r2SCAN meta-GGA gives AgZnGa (P3m1) a magnetic moment of 0.00 μB/atom. r2SCAN meta-GGA predicts that K4Nb15O24 (C2/m) has a magnetic moment of 0.00 μB/atom. r2SCAN meta-GGA predicts that Cu5Sn2 (Cmcm) has a magnetic moment of 0.00 μB/atom. r2SCAN meta-GGA predicts that Ba4Bi3O11 (Amm2) has a magnetic moment of 0.00 μB/atom. HSE06 hybrid DFT predicts that Ag2HgSiS4 (I-42m) has a magnetic moment of 0.00 μB/atom. HSE06+D3 gives Al2HfF6 (P-3m1) a magnetic moment of 0.00 μB/atom. r2SCAN+D4 gives discandium carbide (P-3m1) a magnetic moment of 0.00 μB/atom. r2SCAN+rVV10 gives zircon-type ScVO4 (I41/amd) a magnetic moment of 0.00 μB/atom. HSE06 hybrid DFT gives RbAg2AsS4 (I-42m) a magnetic moment of 0.00 μB/atom. r2SCAN+rVV10 predicts that SbPO4 (P21/m) has a magnetic moment of 0.00 μB/atom. r2SCAN+rVV10 predicts that Ba8In8O19 (Cm) has a magnetic moment of 0.00 μB/atom. HSEsol gives BaZnS2 (Pnma) a magnetic moment of 0.00 μB/atom. r2SCAN+rVV10 predicts that Ba2IrZn (R3m) has a magnetic moment of 0.00 μB/atom. r2SCAN meta-GGA gives BiO(PO4) (P2_12_12_1) a magnetic moment of 0.00 μB/atom. r2SCAN+rVV10 gives LiPtGe (P6_3/mmc) a magnetic moment of 0.00 μB/atom. r2SCAN meta-GGA gives rhodium diantimonide (P2_1/c) a magnetic moment of 0.00 μB/atom.